| formula | case | functional | remark | shortest Al–O bond length [Å] | longest Al-O bond distance [Å] | Al–C bond length to the adsorbate [Å] |
|---|---|---|---|---|---|---|
| bare α-Al₂O₃ (0001) substrate | surface Al atom (bonded to 3 O, and to C of the adsorbate; 0.7 Å above the adsorbate-free surface's top heavy atom) beside reacted SiMe3(OMe) (split into C3H9OSi (on Al and O) and CH3 (on Al)), adsorption density 0.73 nm⁻² | r2SCAN+rVV10 | other products may be lower | 1.73 | 1.94 | 1.97 |